| Formula | Symmetry | Theory | High-frequency dielectric constant calculated with r2SCAN |
|---|---|---|---|
| Cs2Te3 | Cmc21 | r2SCAN, on the structure from r2SCAN+rVV10 | 7.49 |
| NaMoO3F | Pc | r2SCAN, on the structure from HSE06 | 3.17 |
| OsSbS | P21/c | r2SCAN, on the structure from r2SCAN | 16.19 |
| LiPa7P4S12 | P1 | r2SCAN, on the structure from r2SCAN+rVV10 | 13.08 |
| LiBiNb2O7 | Aem2 | r2SCAN, on the structure from HSE06 | 4.50 |
| PdAsSe | C2/c | r2SCAN, on the structure from r2SCAN+rVV10 | 14.92 |
| Cs11Lu5W12O49 | R3m | r2SCAN, on the structure from r2SCAN | 2.91 |
| ZnAs2 | I4122 | r2SCAN, on the structure from r2SCAN+rVV10 | 14.54 |